{"formula": "CuNiIr", "sg": "Fmm2, No. 42", "xc": "PET-OMat-S (machine-learned potential)", "lowest optical phonon at the zone centre (negative if imaginary) [cm⁻¹]": -93.43}
{"formula": "CdSiTe2", "sg": "P-6m2", "xc": "LDA", "lowest optical phonon at the zone centre (negative if imaginary) [cm⁻¹]": 27.26}
{"formula": "rutile tin(IV) oxide", "case": "+1.2% shear strain between [001] and [100]", "xc": "rigid-ion Morse (force field)", "lowest optical phonon at the zone centre (negative if imaginary) [cm⁻¹]": 171.3}
{"formula": "AlGaInP3", "sg": "P3m1, No. 156", "case": "-2.25% uniaxial strain along [1-100], other dimensions held", "xc": "GFN1-xTB (tight binding)", "lowest optical phonon at the zone centre (negative if imaginary) [cm⁻¹]": 47.55}
{"formula": "ordered Mg0.375Hg0.375Zn0.25Se", "sg": "Cmm2, No. 35", "xc": "r2SCAN", "lowest optical phonon at the zone centre (negative if imaginary) [cm⁻¹]": 19.65}
{"formula": "Y2CsCAs", "sg": "P4mm, No. 99", "xc": "PET-OMat-S (machine-learned potential)", "lowest optical phonon at the zone centre (negative if imaginary) [cm⁻¹]": 44.21}
{"formula": "ZrHf2GeSe8", "sg": "R3m, No. 160", "xc": "MACE-MPA-0 (machine-learned potential)", "lowest optical phonon at the zone centre (negative if imaginary) [cm⁻¹]": -55.83}
{"formula": "InGa2BAs4", "sg": "Pm, No. 6", "xc": "PET-OMAD-S (machine-learned potential)", "lowest optical phonon at the zone centre (negative if imaginary) [cm⁻¹]": 35.15}
{"formula": "Ru2LaLiO6", "sg": "P4/mmm, No. 123", "xc": "SevenNet-l3i5 (machine-learned potential)", "lowest optical phonon at the zone centre (negative if imaginary) [cm⁻¹]": -261.5}
{"formula": "WC-type niobium(III) nitride", "case": "+0.5% biaxial strain in the (0001) plane", "xc": "LDA", "lowest optical phonon at the zone centre (negative if imaginary) [cm⁻¹]": 528.7}
{"formula": "ordered Ta0.5Nb0.5P", "sg": "Pc, No. 7", "case": "-2% biaxial strain in the (001) plane", "xc": "PET-OMat-S+D3(BJ) (machine-learned potential)", "lowest optical phonon at the zone centre (negative if imaginary) [cm⁻¹]": 135.5}
{"formula": "PbMgSeTe", "sg": "R3m", "xc": "MACE-MPA-0 (machine-learned potential)", "lowest optical phonon at the zone centre (negative if imaginary) [cm⁻¹]": 52.16}
{"formula": "NbNiAl2", "sg": "I4/mmm", "xc": "PBE", "lowest optical phonon at the zone centre (negative if imaginary) [cm⁻¹]": 125.0}
{"formula": "Ag5AsS4", "sg": "Cmc21, No. 36", "xc": "MACE-MPA-0 (machine-learned potential)", "lowest optical phonon at the zone centre (negative if imaginary) [cm⁻¹]": 14.49}
{"formula": "Cr2WHfN4", "sg": "P3m1", "xc": "MACE-MPA-0 (machine-learned potential)", "lowest optical phonon at the zone centre (negative if imaginary) [cm⁻¹]": 42.52}
{"formula": "CuAl", "sg": "P-6m2, No. 187", "case": "+2.4% biaxial strain in the (0001) plane, other dimensions held", "xc": "EAM (force field)", "remark": "doubtful: it relaxed to a cell whose proportions differ from the given one's by over 8%", "lowest optical phonon at the zone centre (negative if imaginary) [cm⁻¹]": 121.4}